With B2GP-PLYP-D3(BJ)//ωB97X-D3(BJ), we obtain for gaseous La(iPrCp)2 (name: bis(isopropylcyclopentadienyl)lanthanum) (remark: not checked against measurements; not a one-electron transition, so may not be a spectrum's first strong band) an EA (vertical) of 0.30 eV. With B2GP-PLYP-D3(BJ)//ωB97X-D3(BJ), we obtain for gaseous Ru(O2CH) (name: (formato)ruthenium) (remark: not checked against measurements; not a one-electron transition, so may not be a spectrum's first strong band) an EA (vertical) of 0.97 eV and an E(neutral) − E(anion) at the anion's equilibrium geometry of 1.33 eV. With CCSD(T)//ωB97X-D3(BJ), we obtain for gaseous SnH2I (name: dihydridoiodotin) (remark: not checked against measurements; probably a little low, as the bonds to iodine come out too short) an EA (vertical) of 1.96 eV and an E(neutral) − E(anion) at the anion's equilibrium geometry of 3.09 eV. With PBE0-D3(BJ)//ωB97X-D3(BJ), we obtain for gaseous RuO4 (name: ruthenium tetroxide) (remark: not checked against measurements) an EA (vertical) of 2.72 eV and an AEA of 3.14 eV. Calculations on gaseous Mo(MeCp) (name: (methylcyclopentadienyl)molybdenum) with r²SCAN-D4//ωB97X-D3(BJ) (remark: not checked against measurements) yield an EA (vertical) of 0.85 eV, an AEA of 1.03 eV and an E(neutral) − E(anion) at the anion's equilibrium geometry of 1.18 eV. Calculations on gaseous MoCp(CO)(NO) (name: carbonyl(cyclopentadienyl)(nitrosyl)molybdenum) with ωB97M-V//ωB97X-D3(BJ) (remark: not checked against measurements) yield an EA (vertical) of 1.13 eV, an AEA of 1.53 eV and an E(neutral) − E(anion) at the anion's equilibrium geometry of 2.01 eV. With r²SCAN-D4//ωB97X-D3(BJ), we obtain for gaseous MoClI (name: chloroiodomolybdenum) (remark: not checked against measurements; probably a little low, as the bonds to iodine come out too short) an EA (vertical) of 1.91 eV and an E(neutral) − E(anion) at the anion's equilibrium geometry of 2.75 eV. With CCSD(T)//ωB97X-D3(BJ), we obtain for gaseous Co(CO)2 (name: dicarbonylcobalt) (remark: not checked against measurements) an EA (vertical) of 0.43 eV. With r²SCAN-D4//ωB97X-D3(BJ), we obtain for gaseous TeI2 (name: tellurium diiodide) (remark: not checked against measurements; probably a little low, as the bonds to iodine come out too short) an EA (vertical) of 1.41 eV and an E(neutral) − E(anion) at the anion's equilibrium geometry of 3.16 eV. With B2GP-PLYP-D3(BJ)//ωB97X-D3(BJ), we obtain for gaseous Ni(N2) (name: (dinitrogen)nickel) (remark: not checked against measurements; the double hybrid and the other functionals disagree) an EA (vertical) of -0.75 eV and an adiabatic electron affinity (AEA) with the anion as a loose complex of fragments of -0.45 eV. With r²SCAN-D4//ωB97X-D3(BJ), we obtain for gaseous Ni(OAc) (name: (acetato)nickel) (remark: not checked against measurements; the double hybrid and the other functionals disagree) an EA (vertical) of 0.98 eV. Calculations on gaseous AgF2 (name: silver difluoride) with CCSD(T)//ωB97X-D3(BJ) (remark: not checked against measurements) yield an EA (vertical) of 4.44 eV, an AEA of 4.62 eV and an E(neutral) − E(anion) at the anion's equilibrium geometry of 4.99 eV. Calculations on gaseous RhI4 (name: rhodium tetraiodide) with PBE0-D3(BJ)//ωB97X-D3(BJ) (remark: not checked against measurements; probably a little low, as the bonds to iodine come out too short) yield an EA (vertical) of 3.65 eV. With ωB97M-V//ωB97X-D3(BJ), we obtain for gaseous MnBr(CO)2 (name: bromodicarbonylmanganese) (remark: not checked against measurements; spin-contaminated) an EA (vertical) of 1.21 eV. Calculations on gaseous MnO2Cl (name: chlorodioxomanganese) with ωB97M-V//ωB97X-D3(BJ) (remark: not checked against measurements; a ground state's spin is unsure) yield an EA (vertical) of 3.22 eV. Calculations on gaseous CrOCl (name: chlorooxochromium) with ωB97M-V//ωB97X-D3(BJ) (remark: not checked against measurements) yield an EA (vertical) of 1.69 eV, an AEA of 1.95 eV and an E(neutral) − E(anion) at the anion's equilibrium geometry of 2.18 eV. Calculations on gaseous Ti(C5Me5)(OMe) (name: methoxo(pentamethylcyclopentadienyl)titanium) with ωB97M-V//ωB97X-D3(BJ) (remark: not checked against measurements; spin-contaminated) yield an EA (vertical) of 0.04 eV. Calculations on gaseous GaFI (name: fluoroiodogallium) with B2GP-PLYP-D3(BJ)//ωB97X-D3(BJ) (remark: not checked against measurements; probably a little low, as the bonds to iodine come out too short) yield an EA (vertical) of 2.38 eV and an E(neutral) − E(anion) at the anion's equilibrium geometry of 3.35 eV. Calculations on gaseous ReI3 (name: rhenium triiodide) with r²SCAN-D4//ωB97X-D3(BJ) (remark: not checked against measurements; probably a little low, as the bonds to iodine come out too short) yield an EA (vertical) of 2.23 eV and an E(neutral) − E(anion) at the anion's equilibrium geometry of 2.90 eV. Calculations on gaseous Mo(NtBu)(NMe2) (name: (tert-butylimido)(dimethylamido)molybdenum) with PBE0-D3(BJ)//ωB97X-D3(BJ) (remark: not checked against measurements) yield an EA (vertical) of 0.48 eV, an AEA of 0.57 eV and an E(neutral) − E(anion) at the anion's equilibrium geometry of 0.56 eV. Calculations on gaseous MgF2 (name: magnesium difluoride) with ωB97M-V//ωB97X-D3(BJ) (remark: not checked against measurements) yield an EA (vertical) of 0.29 eV, an AEA of 0.60 eV and an E(neutral) − E(anion) at the anion's equilibrium geometry of 1.21 eV. Calculations on gaseous FeCp (name: (cyclopentadienyl)iron) with r²SCAN-D4//ωB97X-D3(BJ) (remark: not checked against measurements; a ground state's spin is unsure) yield an EA (vertical) of 0.78 eV and an AEA of 0.82 eV. With CCSD(T)//ωB97X-D3(BJ), we obtain for gaseous RhCl2Br (name: bromodichlororhodium) (remark: not checked against measurements; a ground state's spin is unsure; spin-contaminated) an EA (vertical) of 2.94 eV. Calculations on gaseous CoCp(CO) (name: carbonyl(cyclopentadienyl)cobalt) with CCSD(T)//ωB97X-D3(BJ) (remark: not checked against measurements) yield an EA (vertical) of 0.51 eV, an AEA of 1.08 eV and an E(neutral) − E(anion) at the anion's equilibrium geometry of 1.58 eV. Calculations on gaseous YF (name: yttrium monofluoride) with B2GP-PLYP-D3(BJ)//ωB97X-D3(BJ) (remark: not checked against measurements; spin-contaminated) yield an EA (vertical) of 0.13 eV. With ωB97M-V//ωB97X-D3(BJ), we obtain for gaseous TaCl2I (name: dichloroiodotantalum) (remark: not checked against measurements; a ground state's spin is unsure; probably a little low, as the bonds to iodine come out too short) an EA (vertical) of 1.35 eV. With B2GP-PLYP-D3(BJ)//ωB97X-D3(BJ), we obtain for gaseous CuF(OH) (name: fluoro(hydroxo)copper) (remark: not checked against measurements; the double hybrid and the other functionals disagree) an EA (vertical) of 3.60 eV and an AEA of 3.70 eV. With CCSD(T)//ωB97X-D3(BJ), we obtain for gaseous SiOCl2 (name: dichlorooxosilicon) (remark: not checked against measurements) an EA (vertical) of 0.36 eV, an AEA of 1.78 eV and an E(neutral) − E(anion) at the anion's equilibrium geometry of 3.02 eV. Calculations on gaseous CoF(CO) (name: carbonylfluorocobalt) with PBE0-D3(BJ)//ωB97X-D3(BJ) (remark: not checked against measurements; the double hybrid and the other functionals disagree) yield an EA (vertical) of 1.21 eV and an E(neutral) − E(anion) at the anion's equilibrium geometry of 1.65 eV. With ωB97M-V//ωB97X-D3(BJ), we obtain for gaseous SbCl2I (name: dichloroiodoantimony) (remark: not checked against measurements; probably a little low, as the bonds to iodine come out too short) an EA (vertical) of 0.66 eV and an E(neutral) − E(anion) at the anion's equilibrium geometry of 3.77 eV. Calculations on gaseous CHI (name: iodomethylene) with PBE0-D3(BJ)//ωB97X-D3(BJ) (remark: not checked against measurements; a ground state's spin is unsure) yield an EA (vertical) of 1.60 eV and an AEA of 1.84 eV. With ωB97M-V//ωB97X-D3(BJ), we obtain for gaseous CFCl (name: chlorofluoromethylene) (remark: not checked against measurements) an EA (vertical) of 0.49 eV and an E(neutral) − E(anion) at the anion's equilibrium geometry of 1.55 eV.